gas-phase dissociative electron attachment e⁻ + MeN=CH2 → H2CN + CH3⁻, parent molecule: N-methylmethanimine by B2GP-PLYP-D3(BJ)//ωB97X-D3(BJ) (remark: not checked against measurements) => thermodynamic energy threshold E_thr at 0 K 3.06 eV
gas-phase dissociative ionization e⁻ + Mo(allyl)2 → Mo(allyl)⁺ + allyl + 2 e⁻ by ωB97M-V//ωB97X-D3(BJ) (remark: not checked against measurements; a ground state's spin is unsure) => thermodynamic energy threshold E_thr at 0 K 9.09 eV
gas-phase dissociative ionization e⁻ + ZrCpMe3 → ZrMe3 + Cp⁺ + 2 e⁻ by r2SCAN-D4//ωB97X-D3(BJ) (remark: not checked against measurements) => thermodynamic energy threshold E_thr at 0 K 12.40 eV
gas-phase electron-impact dissociative ionization Ni(N2) + e⁻ → Ni⁺ + N2 + 2e⁻ by PBE0-D3(BJ)//ωB97X-D3(BJ) (remark: not checked against measurements) => thermodynamic energy threshold E_thr at 0 K 8.12 eV
gas-phase dissociative electron attachment e⁻ + MgCl(OiPr) → Mg(OiPr)⁻ + Cl by CCSD(T)//ωB97X-D3(BJ) (remark: not checked against measurements) => thermodynamic energy threshold E_thr at 0 K 3.52 eV
gas-phase dissociative ionization e⁻ + MgH(OiPr) → Mg(OiPr) + H⁺ + 2 e⁻ by PBE0-D3(BJ)//ωB97X-D3(BJ) (remark: not checked against measurements) => thermodynamic energy threshold E_thr at 0 K 16.40 eV
the gas-phase ion-pair formation e⁻ + ReO3H → ReO2H⁺ + O⁻ + e⁻ by ωB97M-V//ωB97X-D3(BJ) (remark: not checked against measurements) => thermodynamic energy threshold E_thr at 0 K 14.50 eV
gas-phase ion-pair formation e⁻ + MoCpCl → MoCp⁺ + Cl⁻ + e⁻ by r2SCAN-D4//ωB97X-D3(BJ) (remark: not checked against measurements) => thermodynamic energy threshold E_thr at 0 K 7.63 eV
gas-phase negative ion formation via e⁻ + SiOBr → SiO⁻ + Br by r2SCAN-D4//ωB97X-D3(BJ) (remark: not checked against measurements) => thermodynamic energy threshold E_thr at 0 K 1.32 eV
electron-impact fragmentation of NiOF gas into the cation NiF⁺ and the atomic anion O⁻ by r2SCAN-D4//ωB97X-D3(BJ) (remark: not checked against measurements) => thermodynamic energy threshold E_thr at 0 K 12.29 eV
gas-phase DEA pathway from TiF(OH)2 to the fragment anion OH⁻ and its neutral counterpart TiF(OH) by ωB97M-V//ωB97X-D3(BJ) (remark: not checked against measurements) => thermodynamic energy threshold E_thr at 0 K 3.40 eV
gas-phase dissociative ionization e⁻ + BH(OMe)2 → B(OMe)2 + H⁺ + 2 e⁻ by PBE0-D3(BJ)//ωB97X-D3(BJ) (remark: not checked against measurements) => thermodynamic energy threshold E_thr at 0 K 17.99 eV
Y(SH)⁻ + SH channel of dissociative attachment to Y(SH)2 in the gas phase by PBE0-D3(BJ)//ωB97X-D3(BJ) (remark: not checked against measurements) => thermodynamic energy threshold E_thr at 0 K 3.04 eV
gas-phase negative ion formation via e⁻ + RhOCl2 → RhOCl⁻ + Cl by B2GP-PLYP-D3(BJ)//ωB97X-D3(BJ) (remark: not checked against measurements) => thermodynamic energy threshold E_thr at 0 K 0.12 eV
gas-phase dissociative ionization e⁻ + AsCl2(NEt2) → AsCl2⁺ + NEt2 + 2 e⁻ by ωB97M-V//ωB97X-D3(BJ) (remark: not checked against measurements) => thermodynamic energy threshold E_thr at 0 K 11.12 eV
gas-phase dissociative ionization e⁻ + SiH(OMe)2 → Si(OMe)2⁺ + H + 2 e⁻ by B2GP-PLYP-D3(BJ)//ωB97X-D3(BJ) (remark: not checked against measurements) => thermodynamic energy threshold E_thr at 0 K 10.12 eV
gas-phase dissociative ionization e⁻ + Hf(MeCp)2Me(OMe) → Hf(MeCp)Me(OMe)⁺ + MeCp + 2 e⁻ by ωB97M-V//ωB97X-D3(BJ) (remark: not checked against measurements) => thermodynamic energy threshold E_thr at 0 K 9.83 eV
gas-phase dissociative ionization e⁻ + SiMe(OEt)2 → SiMe(OEt)⁺ + OEt + 2 e⁻ by PBE0-D3(BJ)//ωB97X-D3(BJ) (remark: not checked against measurements; a structure keeps a stray imaginary mode) => thermodynamic energy threshold E_thr at 0 K 10.93 eV
electron-impact ion-pair formation from gas-phase TiH3 giving rearranged TiH2⁺ and H⁻ by B2GP-PLYP-D3(BJ)//ωB97X-D3(BJ) (remark: not checked against measurements) => thermodynamic energy threshold E_thr at 0 K 8.78 eV
gas-phase dissociative ionization e⁻ + SbH2(tBu) → SbH2 + tBu⁺ + 2 e⁻ by PBE0-D3(BJ)//ωB97X-D3(BJ) (remark: not checked against measurements) => thermodynamic energy threshold E_thr at 0 K 8.69 eV
gas-phase dissociative electron attachment e⁻ + CrO2H(OiPr) → CrO2H + OiPr⁻ by PBE0-D3(BJ)//ωB97X-D3(BJ) (remark: not checked against measurements; the double hybrid and the other functionals disagree) => thermodynamic energy threshold E_thr at 0 K 1.90 eV
gas-phase dissociative electron attachment e⁻ + TaMeCl2 → TaCl2⁻ + CH3 by B2GP-PLYP-D3(BJ)//ωB97X-D3(BJ) (remark: not checked against measurements; a ground state's spin is unsure) => thermodynamic energy threshold E_thr at 0 K 1.46 eV
dissociative ionization of gas-phase SnCl2I by electron impact to give SnClI⁺ + Cl + 2e⁻ by PBE0-D3(BJ)//ωB97X-D3(BJ) (remark: not checked against measurements) => thermodynamic energy threshold E_thr at 0 K 11.18 eV
Ba⁺ production in the gas phase through e⁻ + BaBr → Ba⁺ + Br + 2e⁻ by r2SCAN-D4//ωB97X-D3(BJ) (remark: not checked against measurements) => thermodynamic energy threshold E_thr at 0 K 9.38 eV